DFT results

TaNbCN (P-6m2, no. 187) | SevenNet-0 (machine-learned potential) (remark: without LO-TO splitting) | top zone-centre optical mode 633 1/cm